Computed values

SrIrGe2 (R-3m), +1.5% biaxial strain in the (0001) plane by hybrid DFT (HSE06) -> computed band gap 0.00 eV
TiFeCoSi (F-43m), (001)-plane biaxial strain: +1.5%, cell clamped out of plane by MS-B86bl -> computed band gap 0.00 eV
Na5F4Br (I4/m) by r2SCAN+D3(BJ) -> computed band gap 5.93 eV
CdSb2S4 (C2/m) by HSE06+D3(BJ) -> computed band gap 1.72 eV